## OH-covered monoclinic HfO₂(1̄11) (2.3 terminal OH nm⁻², 2.3 bridging OH nm⁻²), band of the bend of OH bonded to two Hf (the higher in wavenumber of 2 such; 3 modes per cell), 1.3 nm² surface cell
DFT (PBEsol) results
remark: such values missed their lab check in r2SCAN+rVV10
ω_harm (intensity-weighted mean): 1145 1/cm

## (2×1)-reconstructed Si(100) surface with each dimer atom capped by a single H, gain peak (mostly the C-H stretch of CH3 bonded to N) in the infrared difference spectrum (after less before, reacting groups only, field normal to the surface, 20 cm-1 line width) of the step Si-H* + Hf(NEtMe)4 → Si-NEtMe* + HfH(NEtMe)3, 1.2 nm² surface cell
r2SCAN+rVV10 results
remark: the product may have lower forms
harmonic frequency: 3030 1/cm